Simulation summary

crystal	symmetry	theory	remark	E_form [eV per atom]
WMoAl10	P312	r2SCAN	doubtful: it includes the strain energy of another functional's geometry	-0.23